First-principles data

near-interfacial H_i defect in an a-Hf0.5Zr0.5O2/a-SiO2 stack, z = 4.5 Å into a-Hf0.5Zr0.5O2 (z = 0 at interface 1), nearest bonded atoms 1 O at q = +2, 1 Hf and 1 Zr at q = -2 / HSE06 (remark: one site in one model; the glass itself may hold the carrier; its depth differs with its charge; this method missed its lab check) / transition level above valence band of amorphous Hf0.5Zr0.5O2 (-1/-2) 5.18 eV / transition level below conduction band of amorphous Hf0.5Zr0.5O2 (-1/-2) 0.13 eV / transition level above valence band of amorphous SiO2 (-1/-2) 5.88 eV / transition level below conduction band of amorphous SiO2 (-1/-2) 1.59 eV